Relaxed structures from a DFT study of W on Zn's site in Zn4SeS3 (P-43m)

They can include metastable forms and reference structures, such as a clean host or a free molecule. Learned potentials proposed many of the starting structures, and made any amorphous part.

A periodic cell (S36Se12WZn47, charge -1, atomic moments summing to 2.5 μB), relaxed in r2SCAN:
96
Lattice="5.4591 10.9182 5.4591 5.4591 5.4591 -10.9182 -5.4591 10.9182 -5.4591" pbc="T T T"
Se 0.075 16.474 -16.294
W 1.555 17.993 -14.585
Zn 1.874 19.94 -12.789
Zn 3.699 18.059 -12.651
Zn 1.383 14.906 -12.326
Se 0.016 16.385 -10.957
Se 5.451 10.907 -10.917
S 2.741 13.633 -10.929
S 2.761 19.133 -10.734
Zn 3.902 9.59 -9.605
Zn -1.403 14.986 -9.557
Zn 4.117 15.035 -9.602
Zn 1.38 12.347 -9.529
Zn 1.401 17.776 -9.488
Zn 4.09 20.472 -9.447
S 5.165 8.268 -8.209
S 2.683 10.969 -8.19
S -0.022 13.664 -8.207
S 5.446 13.663 -8.229
S 2.741 16.347 -8.208
S 5.482 19.086 -8.192
S 2.704 21.865 -8.187
S 5.437 24.546 -8.225
Zn 3.963 6.805 -6.857
Zn 1.401 9.513 -6.883
Zn -1.391 12.296 -6.883
Zn 1.423 14.957 -6.882
Zn 6.854 14.964 -6.891
Zn 4.049 17.768 -6.892
Zn 1.387 20.427 -6.891
Zn 6.846 20.43 -6.885
Zn 4.036 23.238 -6.88
Zn 4.136 12.27 -6.84
Se 5.588 10.801 -5.624
S 2.708 8.183 -5.461
Se 0.001 10.902 -5.48
S 2.743 13.617 -5.494
S 8.185 13.657 -5.475
Se 0.03 16.4 -5.514
Se 5.441 16.359 -5.485
S 2.73 19.111 -5.485
S 8.147 19.082 -5.512
Se 5.456 21.848 -5.48
S -2.706 13.623 -5.446
Zn -1.315 9.37 -4.158
Zn 4.136 9.572 -4.159
Zn 6.801 12.254 -4.152
Zn 1.417 6.815 -4.076
Zn 1.424 12.295 -4.081
Zn -1.353 15.009 -4.084
Zn 4.044 14.954 -4.084
Zn 9.53 14.998 -4.119
Zn 1.397 17.795 -4.074
Zn 6.84 17.756 -4.089
Zn 4.055 20.436 -4.086
S -2.659 10.677 -2.806
S 2.748 10.892 -2.77
S 5.441 13.61 -2.772
S 0.062 13.671 -2.792
S 8.148 16.335 -2.761
S 2.728 16.372 -2.764
S -2.66 16.45 -2.781
S 5.46 19.104 -2.758
S 2.728 5.423 -2.727
S 0.044 8.134 -2.741
S 5.429 8.19 -2.747
S 0.018 19.143 -2.736
S 2.727 21.835 -2.749
Zn 1.384 4.027 -1.39
Zn -1.392 6.845 -1.422
Zn 4.038 6.869 -1.418
Zn 1.357 9.567 -1.399
Zn 4.038 12.307 -1.427
Zn 6.823 14.929 -1.446
Zn 1.399 14.972 -1.42
Zn 4.073 17.748 -1.446
Zn -1.383 17.812 -1.407
Zn 1.374 20.494 -1.372
Se -0.111 11.028 -0.163
S 2.725 19.067 -0.068
S 2.703 8.201 -0.03
Se 5.449 10.911 -0.021
S 2.72 13.638 -0.014
S 8.175 13.649 -0.017
Se -0.004 16.372 -0.015
Se 5.458 16.351 -0.024
Zn 1.339 12.26 1.321
Zn 1.401 6.869 1.4
Zn 4.042 9.507 1.38
Zn 6.845 12.309 1.376
Zn 4.049 14.957 1.384
Zn 1.401 17.767 1.367
S 2.714 10.915 2.698
S 5.451 13.63 2.722
S 2.728 16.373 2.71
Zn 4.069 12.268 4.063

A periodic cell (S18Se6WZn23, charge +4), relaxed in HSE06:
48
Lattice="-5.4591 -5.4591 5.4591 -5.4591 5.4591 5.4591 -5.4591 0 -10.9182" pbc="T T T"
Zn -7.021 1.23 -6.729
Se -5.444 0.013 -5.454
S -8.205 2.736 -5.464
Se -10.857 -5.405 -5.402
S -8.252 -2.805 -5.365
Se -10.898 0.024 -5.443
W -9.506 -4.071 -4.064
Zn -9.512 1.401 -4.047
Zn -6.715 -1.272 -3.872
S -10.801 -2.819 -2.803
S -8.18 0.044 -2.723
S -2.719 -0.012 -2.707
S -10.925 2.739 -2.744
S -5.451 2.723 -2.715
Zn -12.187 1.229 -1.555
Zn -4.047 -1.372 -1.369
Zn -6.83 1.42 -1.372
Zn -6.703 -3.889 -1.259
Zn -9.325 -1.272 -1.256
Zn -9.637 3.902 -1.247
S -8.192 -2.748 0.045
Se -10.891 0.02 0.015
Se -5.475 -0.012 -0.002
S -8.155 2.735 0.01
Zn -12.159 -1.549 1.27
Zn -6.857 -1.375 1.408
Zn -9.442 1.405 1.425
Zn -4.148 1.413 1.38
Zn -6.862 4.091 1.407
Zn -9.504 -4.067 1.455
Zn -1.537 -1.51 1.501
S -5.455 -2.772 2.697
S -8.165 -0.003 2.74
S -2.767 0.002 2.702
S -13.714 0.079 2.657
S -10.86 2.727 2.727
S -5.488 2.748 2.741
Zn -6.993 -3.923 3.937
Zn -4.244 -1.294 3.914
Zn -3.962 3.947 3.924
Zn -9.517 -1.375 4.024
Zn -6.862 1.4 4.052
Se -10.927 -0.034 5.432
S -8.17 2.736 5.441
S -8.237 -2.754 5.458
Zn -7.016 -1.275 6.663
Zn -9.541 1.404 6.773
S -8.22 0.006 8.153

A periodic cell (S18Se6WZn23, charge +3, net moment 1 μB), relaxed in HSE06 with forces of up to 0.14 eV/Å left:
48
Lattice="-5.4591 -5.4591 5.4591 -5.4591 5.4591 5.4591 -5.4591 0 -10.9182" pbc="T T T"
Zn -6.979 1.282 -6.762
S -8.201 2.741 -5.466
Se -10.868 -5.443 -5.397
S -8.25 -2.743 -5.382
Se -10.915 0.025 -5.449
Se -5.455 0.013 -5.446
Zn -9.516 1.399 -4.051
W -9.491 -4.061 -4.041
Zn -6.78 -1.316 -3.935
S -10.834 -2.749 -2.79
S -8.185 0.037 -2.718
S -2.72 -0.008 -2.703
S -10.93 2.744 -2.736
S -5.459 2.73 -2.718
Zn -12.222 1.273 -1.521
Zn -4.058 -1.377 -1.371
Zn -6.84 1.418 -1.372
Zn -6.739 -3.918 -1.284
Zn -9.397 -1.326 -1.317
Zn -9.603 3.963 -1.295
S -8.197 -2.739 0.035
Se -10.9 0.013 0.004
Se -5.472 -0.003 0.006
S -8.174 2.741 0.007
Zn -12.211 -1.494 1.314
Zn -9.512 -4.063 1.447
Zn -6.862 -1.376 1.41
Zn -9.468 1.405 1.415
Zn -4.126 1.413 1.397
Zn -6.866 4.081 1.41
Zn -1.499 -1.458 1.471
S -5.459 -2.756 2.709
S -13.704 0.013 2.677
S -8.178 0.002 2.739
S -2.765 0.003 2.723
S -10.883 2.735 2.724
S -5.482 2.752 2.747
Zn -6.961 -3.948 3.972
Zn -9.517 -1.38 4.038
Zn -4.186 -1.337 3.979
Zn -6.872 1.409 4.054
Se -10.93 -0.023 5.442
S -8.224 -2.746 5.465
S -8.179 2.742 5.455
Zn -6.949 -1.334 6.739
Zn -9.535 1.405 6.801
S -8.209 0 8.161
Zn -9.464 -1.457 9.435

A periodic cell (S18Se6WZn23, charge +2, net moment 2 μB), relaxed in HSE06:
48
Lattice="-5.4591 -5.4591 5.4591 -5.4591 5.4591 5.4591 -5.4591 0 -10.9182" pbc="T T T"
Zn -6.921 1.329 -6.809
Se -10.914 0.011 -5.458
Se -5.454 0.002 -5.454
S -8.192 2.729 -5.465
Se -10.899 -5.441 -5.442
S -8.199 -2.744 -5.443
Zn -9.515 1.391 -4.058
W -9.492 -4.046 -4.044
Zn -6.802 -1.35 -3.982
S -10.894 -2.749 -2.746
S -8.184 0.015 -2.727
S -2.718 -0.002 -2.716
S -10.921 2.731 -2.736
S -5.46 2.728 -2.723
Zn -12.265 1.326 -1.469
Zn -4.054 -1.384 -1.386
Zn -6.845 1.405 -1.384
Zn -6.792 -3.988 -1.34
Zn -9.44 -1.355 -1.346
Zn -9.568 3.991 -1.335
S -8.19 -2.739 0.017
Se -10.907 0.004 0
Se -5.462 -0.004 0.002
S -8.175 2.736 0.001
Zn -12.25 -1.467 1.346
Zn -9.511 -4.062 1.427
Zn -6.86 -1.384 1.402
Zn -1.453 -1.443 1.443
Zn -9.487 1.402 1.407
Zn -4.096 1.407 1.395
Zn -6.859 4.074 1.404
S -5.458 -2.747 2.711
S -13.659 0.013 2.714
S -8.181 0.001 2.733
S -2.742 -0.004 2.723
S -10.895 2.729 2.728
S -5.468 2.744 2.739
Zn -6.911 -3.998 4.012
Zn -9.516 -1.385 4.043
Zn -4.141 -1.358 3.995
Zn -6.863 1.404 4.052
Se -10.922 -0.013 5.448
S -8.21 -2.739 5.457
S -8.175 2.738 5.453
Zn -6.919 -1.357 6.774
Zn -9.525 1.403 6.82
S -8.197 -0.006 8.171
Zn -9.477 -1.443 9.466

A periodic cell (S18Se6WZn23, charge +1, net moment 3 μB), relaxed in HSE06 with forces of up to 0.13 eV/Å left:
48
Lattice="-5.4591 -5.4591 5.4591 -5.4591 5.4591 5.4591 -5.4591 0 -10.9182" pbc="T T T"
Zn -6.865 -1.399 -9.506
Zn -6.965 1.324 -6.769
S -8.136 -2.804 -5.493
Se -10.907 -0.028 -5.458
Se -5.444 -0.011 -5.467
Se -10.87 -5.414 -5.432
S -8.219 2.736 -5.43
Zn -6.815 -1.408 -4.052
Zn -9.525 1.378 -4.051
W -9.58 -3.894 -3.95
S -10.894 2.746 -2.752
S -8.179 -0.026 -2.747
S -2.711 -0.009 -2.723
S -5.455 2.717 -2.74
S -11.067 -2.674 -2.606
Zn -12.247 1.357 -1.472
Zn -6.819 -4.042 -1.394
Zn -14.953 -1.405 -1.415
Zn -4.047 -1.393 -1.391
Zn -6.849 1.387 -1.409
Zn -9.505 4.06 -1.409
Zn -9.468 -1.369 -1.347
S -8.178 -2.752 0
Se -10.896 0.012 0.002
Se -5.46 -0.006 -0.003
S -8.171 2.739 -0.025
Zn -9.507 -4.072 1.41
Zn -12.272 -1.426 1.363
Zn -6.858 -1.395 1.396
Zn -9.486 1.413 1.395
Zn -4.088 1.397 1.407
Zn -6.849 4.058 1.395
S -5.465 -2.743 2.719
S -13.639 0.032 2.657
S -8.18 0.001 2.726
S -2.749 -0.022 2.731
S -10.89 2.728 2.728
S -5.459 2.74 2.746
Zn -6.879 -4.039 4.043
Zn -9.519 -1.399 4.037
Zn -4.076 -1.426 4.042
Zn -6.849 1.387 4.061
Se -10.915 -0.01 5.444
S -8.213 -2.746 5.453
S -8.162 2.738 5.456
Zn -6.94 -1.36 6.803
Zn -9.526 1.415 6.83
S -8.206 0.016 8.177

A periodic cell (S18Se6WZn23), relaxed in HSE06:
48
Lattice="-5.4591 -5.4591 5.4591 -5.4591 5.4591 5.4591 -5.4591 0 -10.9182" pbc="T T T"
Zn -6.866 1.393 -6.862
S -8.173 -2.732 -5.464
Se -5.438 -0.002 -5.485
S -8.184 2.722 -5.466
W -9.499 -4.054 -4.058
Zn -6.832 -1.387 -4.076
Zn -9.511 1.384 -4.071
S -10.904 -2.731 -2.734
S -8.178 -0.006 -2.741
S -2.721 -0.015 -2.743
S -10.905 2.723 -2.745
S -5.444 2.712 -2.739
Zn -6.833 -4.067 -1.395
Zn -9.51 -1.389 -1.394
Zn -4.053 -1.408 -1.409
Zn -12.3 1.394 -1.425
Zn -6.848 1.387 -1.409
Zn -9.499 4.037 -1.406
S -8.176 -2.738 -0.012
Se -10.918 -0.001 -0.001
Se -5.45 -0.012 -0.01
S -8.178 2.71 -0.006
Zn -9.503 -4.069 1.384
Zn -12.3 -1.423 1.395
Zn -6.851 -1.407 1.389
Zn -9.514 1.39 1.399
Zn -4.051 1.391 1.381
Zn -6.851 4.046 1.39
S -5.455 -2.738 2.72
S -13.632 0.001 2.719
S -8.181 -0.011 2.722
S -2.719 -0.007 2.709
S -10.911 2.725 2.72
S -5.454 2.712 2.716
Zn -6.862 -4.069 4.041
Zn -9.511 -1.408 4.049
Zn -4.047 -1.4 4.035
Zn -4.06 4.039 4.042
Zn -6.849 1.383 4.054
S -8.181 -2.736 5.446
Se -5.449 -0.016 5.45
S -8.186 2.712 5.446
Se -5.453 5.45 5.448
Se -10.906 -0.017 5.457
Zn -6.86 4.038 6.842
Zn -6.863 -1.399 6.853
Zn -9.517 1.391 6.855
S -8.188 -0.008 8.183

A periodic cell (S18Se6WZn23, charge -1, net moment 3 μB), relaxed in HSE06 with forces of up to 0.16 eV/Å left:
48
Lattice="-5.4591 -5.4591 5.4591 -5.4591 5.4591 5.4591 -5.4591 0 -10.9182" pbc="T T T"
Zn -6.944 1.325 -6.863
Zn -9.501 -1.485 -6.776
Se -5.357 0.035 -5.552
S -8.22 2.687 -5.491
S -8.105 -2.805 -5.396
Se -10.848 -5.37 -5.329
Zn -6.743 -1.356 -4.107
Zn -12.29 4.064 -4.058
Zn -9.525 1.39 -4.042
W -9.4 -3.84 -3.645
S -8.091 0.051 -2.795
S -11.233 -2.63 -2.746
S -2.687 -0.051 -2.688
S -10.938 2.694 -2.713
S -5.42 2.688 -2.737
Zn -7.289 -3.696 -1.798
Zn -9.116 -1.828 -1.777
Zn -9.456 3.994 -1.451
Zn -4.041 -1.435 -1.381
Zn -12.25 1.277 -1.361
Zn -6.829 1.406 -1.387
Zn -15.016 -1.353 -1.349
Se -10.72 -0.156 -0.184
Se -5.45 -0.027 0.022
S -8.164 2.711 0.009
S -8.108 -2.704 0.217
Zn -12.14 -1.501 1.212
Zn -9.54 1.314 1.328
Zn -6.801 4.111 1.335
Zn -9.447 -4.092 1.448
Zn -4.08 1.392 1.426
Zn -6.815 -1.363 1.534
S -13.524 -0.231 2.584
S -2.783 -0.077 2.743
S -10.838 2.739 2.669
S -5.458 2.759 2.739
S -5.445 -2.76 2.807
S -8.196 0.033 2.779
Zn -6.857 -4.093 4.126
Zn -9.616 -1.334 4.078
Zn -6.852 1.426 4.071
Se -11.058 0.129 5.325
S -8.281 -2.738 5.42
Se -5.466 -0.02 5.467
S -8.178 2.722 5.499
Zn -7.056 -1.314 6.767
Zn -9.624 1.375 6.805
S -8.273 0.05 8.194

A periodic cell (S18Se6WZn23, charge -2, net moment 4 μB), relaxed in HSE06:
48
Lattice="-5.4591 -5.4591 5.4591 -5.4591 5.4591 5.4591 -5.4591 0 -10.9182" pbc="T T T"
Zn -6.905 1.347 -6.862
Zn -9.483 -1.443 -6.825
S -8.095 -2.728 -5.509
Se -10.915 -0.015 -5.457
Se -5.382 0.019 -5.509
S -8.222 2.692 -5.486
Se -10.843 -5.384 -5.353
Zn -6.799 -1.39 -4.096
Zn -12.273 4.08 -4.055
Zn -9.518 1.406 -4.044
W -9.334 -3.883 -3.686
S -8.116 0.056 -2.777
S -11.215 -2.676 -2.75
S -2.68 -0.042 -2.683
S -10.938 2.69 -2.726
S -5.411 2.68 -2.726
Zn -7.334 -3.681 -1.848
Zn -9.145 -1.874 -1.835
Zn -15.003 -1.36 -1.357
Zn -4.037 -1.431 -1.382
Zn -12.266 1.307 -1.355
Zn -6.845 1.414 -1.39
Zn -9.488 3.98 -1.41
Se -10.762 -0.149 -0.16
Se -5.454 -0.019 0.018
S -8.169 2.685 0.047
S -8.129 -2.697 0.213
Zn -12.179 -1.48 1.26
Zn -9.561 1.302 1.346
Zn -6.805 4.105 1.341
Zn -9.452 -4.096 1.439
Zn -4.064 1.409 1.403
Zn -6.832 -1.366 1.519
S -13.536 -0.305 2.685
S -2.764 -0.033 2.71
S -10.83 2.742 2.683
S -5.457 2.752 2.733
S -5.444 -2.744 2.789
S -8.196 0.03 2.788
Zn -6.835 -4.084 4.125
Zn -9.611 -1.341 4.088
Zn -6.849 1.423 4.079
Se -11.05 0.12 5.339
S -8.253 -2.719 5.42
S -8.176 2.726 5.5
Zn -6.993 -1.332 6.815
Zn -9.616 1.369 6.811
S -8.266 0.049 8.189

A periodic cell (S18Se6WZn23, charge -4, net moment 2 μB), relaxed in HSE06:
48
Lattice="-5.4591 -5.4591 5.4591 -5.4591 5.4591 5.4591 -5.4591 0 -10.9182" pbc="T T T"
Zn -6.73 -1.285 -9.494
Zn -6.884 1.268 -6.758
S -8.109 -2.772 -5.785
S -8.222 2.721 -5.488
Se -10.876 -0.041 -5.417
Se -10.735 -5.245 -5.283
Se -5.559 -0.135 -5.305
Zn -4.065 1.338 -4.081
Zn -9.476 1.445 -4.018
W -9.178 -3.635 -3.745
Zn -7.323 -1.81 -3.739
S -11.251 -2.789 -2.688
S -2.652 0.028 -2.662
S -10.922 2.716 -2.735
S -8.106 0.255 -2.642
Zn -7.364 -3.678 -1.908
Zn -9.215 -1.818 -1.89
Zn -12.235 1.256 -1.443
Zn -3.955 -1.379 -1.341
Zn -14.987 -1.287 -1.308
Zn -6.803 1.572 -1.346
Zn -9.57 4.054 -1.32
Se -10.777 -0.12 -0.101
Se -5.439 0.036 0.029
S -8.157 2.766 0.113
S -8.166 -2.708 0.192
Zn -12.266 -1.401 1.324
Zn -9.562 1.368 1.389
Zn -4.045 1.454 1.418
Zn -6.787 4.151 1.394
Zn -6.872 -1.363 1.458
S -10.836 -2.699 2.721
S -5.475 -2.732 2.712
S -13.667 -0.28 2.715
S -2.773 -0.007 2.696
S -8.142 0.062 2.794
S -10.698 2.756 2.813
S -5.435 2.788 2.779
Zn -4.062 -1.447 4.014
Zn -6.768 -4.068 4.141
Zn -9.57 -1.296 4.074
Zn -6.798 1.423 4.134
S -8.245 -2.717 5.386
Se -11.014 0.126 5.361
S -8.095 2.775 5.547
Zn -6.929 -1.451 6.835
Zn -9.561 1.39 6.807
S -8.241 -0.012 8.121

A periodic cell (S18Se6WZn23, charge -3, net moment 3 μB), relaxed in HSE06:
48
Lattice="-5.4591 -5.4591 5.4591 -5.4591 5.4591 5.4591 -5.4591 0 -10.9182" pbc="T T T"
Zn -6.748 -1.301 -9.508
Zn -6.856 1.312 -6.778
S -8.118 -2.736 -5.775
Se -10.894 -0.028 -5.46
S -8.219 2.722 -5.482
Se -10.764 -5.281 -5.328
Se -5.554 -0.122 -5.337
Zn -4.092 1.31 -4.053
Zn -9.492 1.414 -4.044
W -9.2 -3.68 -3.763
Zn -7.234 -1.865 -3.745
S -11.21 -2.727 -2.725
S -2.668 0 -2.678
S -8.164 0.114 -2.694
S -10.9 2.724 -2.749
Zn -7.335 -3.696 -1.811
Zn -9.221 -1.88 -1.758
Zn -12.234 1.287 -1.449
Zn -6.86 1.47 -1.387
Zn -3.979 -1.389 -1.348
Zn -14.986 -1.31 -1.341
Zn -9.561 4.06 -1.327
Se -10.797 -0.121 -0.111
Se -5.457 0.017 0.016
S -8.17 2.732 0.068
S -8.173 -2.731 0.229
Zn -12.261 -1.406 1.319
Zn -9.559 1.344 1.364
Zn -4.06 1.449 1.394
Zn -6.804 4.124 1.367
Zn -6.862 -1.356 1.471
S -10.889 -2.738 2.725
S -5.469 -2.731 2.709
S -13.643 -0.221 2.716
S -2.746 0.029 2.682
S -8.172 0.045 2.785
S -10.724 2.72 2.8
S -5.445 2.779 2.756
Zn -4.054 -1.408 3.98
Zn -6.792 -4.069 4.111
Zn -9.603 -1.324 4.063
Zn -6.827 1.429 4.1
S -8.252 -2.72 5.376
Se -11.031 0.115 5.352
S -8.114 2.767 5.53
Zn -6.952 -1.41 6.799
Zn -9.573 1.385 6.794
S -8.239 0.007 8.124

A periodic cell (S18Se6WZn23, net moment 2 μB), relaxed in HSE06:
48
Lattice="-5.4591 -5.4591 5.4591 -5.4591 5.4591 5.4591 -5.4591 0 -10.9182" pbc="T T T"
Zn -9.503 -1.445 -6.85
Zn -6.927 1.35 -6.82
Se -5.434 -0.006 -5.485
Se -10.854 -5.418 -5.415
S -8.208 -2.791 -5.419
S -8.211 2.72 -5.447
Zn -6.843 -1.419 -4.103
Zn -9.532 1.389 -4.048
W -9.603 -3.925 -3.836
S -8.166 -0.01 -2.754
S -2.701 -0.012 -2.728
S -10.917 2.73 -2.73
S -5.431 2.697 -2.745
S -11.086 -2.588 -2.619
Zn -6.84 -4.067 -1.424
Zn -14.974 -1.387 -1.397
Zn -9.481 -1.355 -1.373
Zn -4.047 -1.398 -1.404
Zn -12.322 1.405 -1.406
Zn -6.843 1.386 -1.413
Zn -9.491 4.051 -1.423
S -8.177 -2.745 -0.02
Se -10.91 0.018 0.002
Se -5.451 -0.007 -0.003
S -8.171 2.724 -0.016
Zn -9.491 -4.081 1.39
Zn -12.276 -1.44 1.372
Zn -6.858 -1.402 1.389
Zn -9.508 1.409 1.398
Zn -4.06 1.391 1.406
Zn -6.842 4.053 1.386
S -5.47 -2.73 2.724
S -13.603 -0.028 2.676
S -8.182 -0.001 2.72
S -2.736 -0.033 2.721
S -10.905 2.738 2.722
S -5.451 2.733 2.73
Zn -9.515 -1.407 4.039
Zn -6.835 -4.074 4.072
Zn -6.844 1.391 4.053
S -8.202 -2.746 5.444
Se -10.909 -0.004 5.441
Se -5.446 -0.014 5.446
S -8.175 2.728 5.446
Zn -6.94 -1.338 6.805
Zn -9.533 1.421 6.844
Zn -6.834 4.061 6.83
S -8.221 0.034 8.184

A periodic cell (S18Se6WZn23, net moment 4 μB), relaxed in HSE06:
48
Lattice="-5.4591 -5.4591 5.4591 -5.4591 5.4591 5.4591 -5.4591 0 -10.9182" pbc="T T T"
Zn -6.967 1.325 -6.808
S -8.115 -2.775 -5.487
Se -10.915 -0.026 -5.453
Se -5.445 -0.012 -5.487
S -8.23 2.726 -5.452
Se -10.864 -5.373 -5.374
Zn -6.839 -1.42 -4.054
Zn -9.532 1.394 -4.05
W -9.463 -3.78 -3.769
S -8.167 0.005 -2.756
S -2.711 -0.017 -2.733
S -10.916 2.736 -2.747
S -5.435 2.704 -2.746
S -11.16 -2.605 -2.608
Zn -6.862 -4.035 -1.44
Zn -9.454 -1.441 -1.443
Zn -4.04 -1.399 -1.397
Zn -12.262 1.349 -1.438
Zn -6.845 1.395 -1.411
Zn -9.497 4.053 -1.429
S -8.171 -2.747 0.012
Se -10.858 -0.02 -0.025
Se -5.46 -0.008 -0.004
S -8.168 2.735 -0.02
Zn -12.254 -1.452 1.334
Zn -9.5 -4.087 1.391
Zn -6.856 -1.401 1.405
Zn -9.501 1.404 1.384
Zn -4.079 1.392 1.411
Zn -6.837 4.061 1.385
S -5.477 -2.748 2.732
S -13.566 -0.046 2.675
S -8.183 0.003 2.723
S -2.762 -0.045 2.724
S -10.881 2.731 2.721
S -5.457 2.739 2.742
Zn -9.528 -1.395 4.039
Zn -6.848 -4.094 4.08
Zn -4.07 -1.448 4.066
Zn -6.845 1.389 4.056
S -8.228 -2.756 5.436
Se -10.921 0.008 5.433
S -8.17 2.725 5.452
Zn -6.987 -1.348 6.794
Zn -9.539 1.418 6.839
Zn -6.84 4.078 6.827
S -8.235 0.027 8.189
Zn -9.557 -1.357 9.556

A periodic cell (S18Se6WZn23, charge -1, net moment 5 μB), relaxed in HSE06:
48
Lattice="-5.4591 -5.4591 5.4591 -5.4591 5.4591 5.4591 -5.4591 0 -10.9182" pbc="T T T"
Zn -6.892 1.358 -6.849
S -8.12 -2.687 -5.609
Se -5.45 -0.026 -5.465
S -8.214 2.707 -5.474
Se -10.819 -5.364 -5.373
Zn -6.891 -1.456 -4.068
Zn -9.518 1.385 -4.073
Zn -12.26 4.098 -4.096
W -9.258 -3.838 -3.777
S -10.912 2.707 -2.765
S -11.093 -2.675 -2.689
S -8.176 0.003 -2.748
S -2.689 -0.021 -2.724
S -5.417 2.674 -2.744
Zn -6.958 -4.024 -1.521
Zn -9.487 -1.491 -1.496
Zn -15.004 -1.358 -1.364
Zn -4.037 -1.412 -1.409
Zn -12.292 1.359 -1.44
Zn -6.852 1.389 -1.412
Zn -9.531 3.988 -1.378
S -8.187 -2.74 0.013
Se -10.886 -0.04 -0.04
Se -5.452 -0.016 -0.009
S -8.169 2.682 0.027
Zn -12.263 -1.474 1.346
Zn -9.486 -4.109 1.387
Zn -6.865 -1.407 1.395
Zn -9.526 1.356 1.391
Zn -4.06 1.412 1.382
Zn -6.83 4.062 1.371
S -5.474 -2.737 2.713
S -8.182 -0.011 2.735
S -2.735 0.001 2.678
S -10.883 2.724 2.713
S -5.449 2.738 2.729
S -13.563 -0.217 2.776
Zn -9.545 -1.398 4.049
Zn -4.057 -1.397 4.005
Zn -6.813 -4.091 4.097
Zn -6.843 1.395 4.056
S -8.206 -2.733 5.424
Se -10.946 0.034 5.408
Se -5.456 -0.027 5.443
S -8.162 2.734 5.456
Zn -6.925 -1.375 6.832
Zn -9.54 1.408 6.826
S -8.236 0.018 8.168

A periodic cell (S18Se6WZn23, charge +1, net moment 1 μB), relaxed in HSE06:
48
Lattice="-5.4591 -5.4591 5.4591 -5.4591 5.4591 5.4591 -5.4591 0 -10.9182" pbc="T T T"
Zn -6.895 1.371 -6.831
Se -5.446 0.015 -5.463
S -8.193 2.734 -5.463
Se -10.912 -5.453 -5.442
S -8.192 -2.717 -5.439
Zn -9.52 1.397 -4.057
W -9.492 -4.05 -4.03
Zn -6.826 -1.358 -4.031
S -10.903 -2.717 -2.734
S -5.45 -2.718 -2.73
S -8.185 0.015 -2.726
S -2.719 0 -2.714
S -10.925 2.735 -2.729
S -5.455 2.725 -2.724
Zn -6.82 -4.01 -1.364
Zn -9.487 -1.361 -1.367
Zn -4.059 -1.388 -1.387
Zn -12.297 1.372 -1.435
Zn -6.851 1.404 -1.388
Zn -9.54 4.021 -1.361
S -8.191 -2.727 0.007
Se -10.92 0.013 0.005
Se -5.461 0.002 0.006
S -8.182 2.731 0.007
Zn -9.506 -4.057 1.416
Zn -12.277 -1.438 1.376
Zn -6.862 -1.387 1.404
Zn -1.434 -1.418 1.416
Zn -9.508 1.405 1.41
Zn -4.078 1.408 1.4
Zn -6.861 4.068 1.406
S -5.462 -2.734 2.725
S -13.642 -0.008 2.73
S -8.189 0.004 2.733
S -2.736 0.005 2.728
S -5.467 2.736 2.736
Zn -6.888 -4.02 4.041
Zn -4.096 -1.376 4.029
Zn -4.051 4.045 4.034
Zn -9.519 -1.389 4.053
Zn -6.864 1.402 4.059
S -8.201 -2.728 5.463
Se -10.926 -0.005 5.454
Se -5.46 0.007 5.462
S -8.189 2.731 5.458
Zn -6.893 -1.373 6.83
Zn -9.53 1.405 6.843
S -8.201 0.006 8.185

A periodic cell (S18Se6WZn23, charge +4), relaxed in DD-RSH-CAM with forces of up to 0.19 eV/Å left:
48
Lattice="-5.4591 -5.4591 5.4591 -5.4591 5.4591 5.4591 -5.4591 0 -10.9182" pbc="T T T"
Zn -7.014 1.25 -6.736
Se -5.444 0.018 -5.461
S -8.207 2.748 -5.46
Se -10.86 -5.4 -5.405
S -8.254 -2.806 -5.361
Se -10.89 0.019 -5.436
W -9.505 -4.068 -4.061
Zn -9.512 1.408 -4.047
Zn -6.719 -1.274 -3.883
S -10.798 -2.816 -2.805
S -8.185 0.042 -2.727
S -2.719 -0.018 -2.702
S -5.452 2.723 -2.71
S -10.924 2.752 -2.747
Zn -12.192 1.246 -1.549
Zn -4.053 -1.38 -1.373
Zn -6.83 1.413 -1.373
Zn -6.708 -3.894 -1.265
Zn -9.334 -1.274 -1.257
Zn -9.626 3.913 -1.254
S -8.2 -2.756 0.045
Se -10.897 0.026 0.017
Se -5.479 -0.021 -0.003
S -8.151 2.736 0.005
Zn -12.163 -1.538 1.283
Zn -6.856 -1.388 1.408
Zn -9.435 1.4 1.421
Zn -4.158 1.411 1.383
Zn -6.862 4.089 1.406
Zn -9.508 -4.073 1.46
Zn -1.536 -1.502 1.492
S -5.447 -2.78 2.698
S -8.162 -0.012 2.74
S -2.764 0.011 2.7
S -13.714 0.087 2.658
S -10.862 2.72 2.716
S -5.494 2.749 2.746
Zn -6.99 -3.927 3.941
Zn -4.232 -1.298 3.918
Zn -3.97 3.955 3.926
Zn -9.511 -1.382 4.03
Zn -6.859 1.39 4.055
Se -10.931 -0.04 5.426
S -8.166 2.735 5.434
S -8.234 -2.761 5.469
Zn -7.008 -1.282 6.677
Zn -9.54 1.4 6.763
S -8.222 0.013 8.156
